DFT results

Experiment gives AlAs (F-43m) a longitudinal speed of sound of 5.7 km/s (approximate, derived from GaAs/AlAs superlattice line frequencies with elastic model, along growth axis, Raman folded acoustic phonons) and a Debye temperature of 417 K (sphalerite). r2SCAN predicts that AlAs has a Pugh ratio (K/G) of 1.68, a longitudinal wave velocity of 6.06 km s⁻¹, a transverse elastic wave velocity v_t of 3.49 km s⁻¹, an average elastic wave velocity v_m of 3.88 km s⁻¹, a θ_Debye of 406 K and a minimum lattice thermal conductivity κ_min of 0.90 W m-1 K-1.
r2SCAN gives BaAg(SO₄)₂ in P-1, no. 2 a Pugh ratio (K/G) of 2.19, a longitudinal wave velocity of 4.32 km s⁻¹, a transverse elastic wave velocity v_t of 2.30 km s⁻¹, an average elastic wave velocity v_m of 2.57 km s⁻¹, a θ_Debye of 320 K and a minimum lattice thermal conductivity κ_min of 0.87 W m-1 K-1.
r2SCAN predicts that Ca₂AlTiSi₂O₉F in P1, no. 1 has a Pugh ratio (K/G) of 1.77, a longitudinal wave velocity of 8.20 km s⁻¹, a transverse elastic wave velocity v_t of 4.65 km s⁻¹, an average elastic wave velocity v_m of 5.17 km s⁻¹, a θ_Debye of 688 K and a minimum lattice thermal conductivity κ_min of 1.9 W m-1 K-1.
r2SCAN predicts that Co₂Mn₃S₈ in C2/m, no. 12 has a Pugh ratio (K/G) of 1.63, a longitudinal wave velocity of 5.09 km s⁻¹, a transverse elastic wave velocity v_t of 2.96 km s⁻¹, an average elastic wave velocity v_m of 3.28 km s⁻¹, a θ_Debye of 375 K and a minimum lattice thermal conductivity κ_min of 0.90 W m-1 K-1.